Calculated properties

## Al (R-3m, No. 166)
DFT-HSE06 results
density of states within about 0.4 eV of the Fermi level: 0.178 states/eV per atom

## Mg₂Pd₂Al (C2/m, No. 12)
LDA (VWN) results
density of states within about 0.4 eV of the Fermi level: 0.360 states/eV per atom